Calculated properties

Compound & Space group & Case & Theory & Remark & Calculated bandgap [eV] \\
\hline
AcLuS$_3$ & Cmcm & at the lattice parameters of AcLuSe$_3$ & HISS & - & 2.50 \\
BaCu$_3$O$_4$ & Cmmm & uniaxial ε_[001] = +4.5%, ε$_⊥$ = 0 & sX-LDA & doubtful & 2.85 \\